We ran DFT-HSE06 on RbAcS2 [P63mc, hexagonal] and found that its formation energy is -2.04 eV per atom.

We ran r2SCANh on Cu6B24S13 [F23, cubic] and found that its net magnetic moment is 0.00 μB per atom.